Calculations on a W atom (bonded to 1 O at 2.03 Å, 8 W at 2.58 to 3.26 Å and 1 Al at 3.22 Å; 2.1 Å from the defect's centre; in the electrode's outer plane) at an O vacancy (1.4 Å outside the electrode's outer plane) in a stack of a-Al2O3 between two W(110) contacts (6.2 extra O/nm²) with r2SCAN ΔSCF (remark: atoms' shifts narrowly missed their lab check; one small model of the interface; the stack has a lower, rebuilt form) yield an E_B(W 4f, with defect) − E_B(W 4f, same atom without defect) of -0.34 eV.
Calculations on the complex formed by W-site Ta and a H interstitial in 2H-tungsten(IV) selenide in P63/mmc, hexagonal (2H polytype, at the measured lattice, charge 0, atom: W with 1 H at 1.89 Å and 6 Se at 2.52 to 2.56 Å, 1.9 Å from the defect) with HSE06 ΔSCF on r2SCAN geometries (remark: such values missed their lab check, which had only other elements) yield a W 4f core-electron binding energy shift (ΔCEBE) relative to the pristine lattice of 0.33 eV.